Calculated properties

## gas-phase reaction Ag(hfac)(NCMe) → Ag(hfac) + MeCN, NCMe: acetonitrile, hfac: hexafluoroacetylacetonato
ωB97M-V//PBE0-D3(BJ) results
remark: not checked against measurements
Δ_rG (500 K, 1 bar): 24 kJ mol⁻¹
Δ_rG (700 K, 1 bar): -5 kJ mol⁻¹